diamond-cubic Ge in Fd3̄m, substitutional Ti atom (Ti_Ge), total magnetization (μB): 0 for q = 0, 1 for q = -1 by HSE06 (remark: such barriers missed their lab check, and real ones can be far lower) -> Marcus barrier for electron capture in charge state 0 1.12 eV, classical barrier to hole trapping by the defect in charge state -1, from configuration-coordinate curves 0.82 eV, Marcus hole-capture barrier, q = -1 0.88 eV
GaN (space group P63mc) doped with 2.7×10²¹ cm⁻³ Zn (6.25% of the Ga sublattice), periodic neutral impurities, r2SCAN lattice of the undoped host by r2SCAN (remark: the same calculation in HSE06 missed its lab check) -> relative SOC shift of the hole optical mass in the pristine crystal under equivalent rigid-band hole doping 0.0 %